Computed values

crystal & case & theory & remark & zirconium-91 principal hyperfine coupling (smallest in magnitude) [MHz] & zirconium-91 principal hyperfine coupling (intermediate in magnitude) [MHz] & largest-magnitude principal value of the ⁹¹Zr hyperfine tensor [MHz] \\
\hline
baddeleyite (ZrO₂) & (Ga_Zr + Sc_Zr) complex, charge -1, spin 1/2, about C1 symmetry, nucleus: Zr with 7 O at 2.05 to 2.29 Å, 4.75 Å from the atom with the most spin & HSE & this charge is never the stable one; the isotropic part is numerically unsure by about 3 MHz; the isotropic part lacks core polarization & -0.04 & -0.10 & -1.85 \\